First-principles data

* Mg3Y6AlIn2 (Immm): PET-OMat-S (machine-learned potential) bulk elastic modulus 52 GPa
* TaW₂Ru (Pm): PET-OMAD-S (machine-learned potential) bulk elastic modulus 274 GPa